Cu2 Se3 Sn1 Te1 Zn1 [No. 8]
functional: DFT (r2SCAN)
atomic volume: 24.4 Å³ per atom

Sr2SiS4 [P21/m]
functional: DFT (r2SCAN)
bulk elastic modulus: 38 GPa